DFT results

An atomically thin sheet of 2H-LaBr2 (space group P63/mmc, hexagonal) (1 layer) was studied in PBE+D3(BJ), where its formation energy equals -1.9 eV per atom.

Within DFT-LDA, Sn2Ge3 (space group Cm) (remark: doubtful: it includes the strain energy of another functional's geometry) is found to have a formation energy of 0.0 eV per atom.

MoSeTe (space group Pm, monoclinic) was studied in PBE+D3(BJ), where its formation energy equals -0.4 eV per atom.

Within DFT (PBEsol), TiNiGe (space group Pnma, orthorhombic) (remark: doubtful: it includes the strain energy of another functional's geometry) is found to have a formation energy of -0.7 eV per atom.

Within DFT (PBE), VWMoSi6 (space group Fmm2, orthorhombic) is found to have a formation energy of -0.4 eV per atom.

ZrTiNbN3 (space group Imm2, orthorhombic) was studied in DFT (PBEsol), where its formation energy equals -1.7 eV per atom.

Within DFT-LDA, orthorhombic ZnGeN2 (space group Pna21, orthorhombic) (remark: doubtful: it includes the strain energy of another functional's geometry) is found to have a formation energy of -0.6 eV per atom.

LiMnS2 (space group R-3m) was studied in DFT (PBE) (remark: not the ground state), where its formation energy equals -0.9 eV per atom.

GaAlNAs (space group P3m1, trigonal) was studied in DFT (PBE) (remark: doubtful: it includes the strain energy of another functional's geometry), where its formation energy equals -0.3 eV per atom.

An atomically thin sheet of Sb4SSe2Te3 (space group Cm, monoclinic) (1 layer) was studied in PBE+D3(BJ), where its formation energy equals -0.1 eV per atom.

An atomically thin sheet of 3R-TaS2 (1 layer) was studied in DFT (r2SCAN) (remark: doubtful: it includes the strain energy of another functional's geometry), where its formation energy equals -1.2 eV per atom.

ZrTiNb2N4 (space group C2/m, monoclinic) was studied in PET-MAD-S 1.6 (machine-learned potential), where its formation energy equals -1.6 eV per atom.